DFT results

Q: What does r2SCAN+rVV10 give for the (0001) surface of CuSn2Sb3 in R3m?
A: The γ_surf is 0.42 J/m^2.

Q: What does r2SCAN give for a (110)-oriented m-lithium zirconium oxide surface?
A: The γ_surf is 0.98 J/m^2.

Task: estimate the PBEsol result for a (130)-oriented orthorhombic zirconium digermanide surface in Cmcm.
Answer: γ_surf 1.47 J/m^2

Task: estimate the r2SCAN+rVV10 result for a (0001)-oriented trigonal Li3LaAs2 surface in P-3m1.
Answer: γ_surf 0.70 J/m^2

Q: What does r2SCAN give for a (221)-oriented cubic barium monosulfide surface in Pm-3m (remark: perhaps lowered by a distortion)?
A: The γ_surf is 0.53 J/m^2.

Q: What does r2SCAN+U give for a (100)-oriented tetragonal iron(III) oxyfluoride surface in P4_2/m?
A: The γ_surf is 0.47 J/m^2.

Q: What does r2SCAN give for a (211)-oriented tetragonal LaY5Cu4 surface in P4/m?
A: The γ_surf is 1.08 J/m^2.

Q: What does r2SCAN give for the (113) surface of Ba2Ag3InSn4 in C2?
A: The γ_surf is 0.58 J/m^2.

Task: estimate the r2SCAN result for a (20-1)-oriented monoclinic Sr2GaGeP surface in P2_1/m.
Answer: γ_surf 0.59 J/m^2

Task: estimate the PBEsol result for the (111) surface of Hf2PdSb3 in P-4m2.
Answer: γ_surf 1.13 J/m^2

Task: estimate the r2SCAN+rVV10 result for a (010)-oriented monoclinic FeSbSe surface in P2_1/c (no spin).
Answer: γ_surf 1.24 J/m^2

Q: What does r2SCAN+rVV10 give for a (001)-oriented tetragonal AgIn3P2Se2 surface in P-4m2?
A: The γ_surf is 0.32 J/m^2.